First-principles data

Crystal; Symmetry; Method; Mass per unit volume [g/cm^3]; Energy relative to the most stable decomposition products [meV per atom]; Atomisation energy per atom [eV per atom]; experimental value
lead fluoride (PbF4); No. 139; r2SCAN+rVV10; 6.66; 33; 3.40; density 6.7 g/cm³ (tetragonal, 298 K), cohesive energy 3.02 eV per atom (heats of formation)